compound & symmetry & theory & result \\
\hline
orthorhombic C$_{5}$H$_{10}$ClN$_{3}$ & P2$_{1}$2$_{1}$2$_{1}$, No. 19 & r²SCAN+rVV10 & minimum H–N interatomic distance 1.04 Å; minimum C–H interatomic distance 1.08 Å; minimum C–N interatomic distance 1.33 Å; shortest N–N distance 1.35 Å; minimum H–Cl interatomic distance 2.07 Å \\
triclinic B$_{2}$BaMg$_{2}$O$_{6}$ & P-1, No. 2 & r²SCAN & minimum B–O interatomic distance 1.36 Å; minimum Mg–O interatomic distance 1.91 Å; minimum Ba–O interatomic distance 2.72 Å \\
monoclinic rubidium thallium copper chloride (RbTlCuCl$_{5}$) & C2/c, No. 15 & r²SCAN+rVV10 & minimum Cu–Cl interatomic distance 2.26 Å; minimum Tl–Cl interatomic distance 2.61 Å; minimum Rb–Cl interatomic distance 3.19 Å \\
triclinic ordered Na$_{0.5}$Li$_{0.5}$AsS$_{2}$ & P1, No. 1 & r²SCAN & minimum As–S interatomic distance 2.18 Å; minimum Li–S interatomic distance 2.68 Å; minimum Na–S interatomic distance 2.78 Å \\
tetragonal intermetallic SrLa$_{2}$Pd$_{2}$ & P4/mbm, No. 127 & r²SCAN & shortest Pd–Pd distance 2.99 Å; minimum La–Pd interatomic distance 3.16 Å; minimum Sr–Pd interatomic distance 3.23 Å \\
Co2Al5 & P63/mmc & r²SCAN & minimum Co–Al interatomic distance 2.32 Å \\
orthorhombic intermetallic Mg$_{3}$Au$_{4}$Ga$_{4}$ & Immm, No. 71 & r²SCAN & minimum Au–Ga interatomic distance 2.54 Å; minimum Mg–Au interatomic distance 2.85 Å \\
Y2FeCoGe4 & Amm2 & r²SCAN & minimum Co–Ge interatomic distance 2.24 Å; minimum Fe–Ge interatomic distance 2.30 Å; minimum Y–Ge interatomic distance 3.09 Å \\
ZnTiSb2O6 & P1 & r²SCAN & minimum Ti–O interatomic distance 1.78 Å; minimum Zn–O interatomic distance 1.93 Å; minimum Sb–O interatomic distance 2.02 Å \\
Cr4Rh4Ir5 & I4/m & r²SCAN & minimum Cr–Ir interatomic distance 2.64 Å; minimum Rh–Ir interatomic distance 2.67 Å \\
Zr2Rh3In & P-3m1 & r²SCAN & minimum Zr–Rh interatomic distance 2.74 Å; minimum Rh–In interatomic distance 2.78 Å \\
rhombohedral cesium beryllium antimonide (Cs$_{4}$BeSb$_{2}$) & R-3m, No. 166 & r²SCAN+rVV10 & minimum Be–Sb interatomic distance 2.27 Å; minimum Cs–Be interatomic distance 3.79 Å; minimum Cs–Sb interatomic distance 3.81 Å \\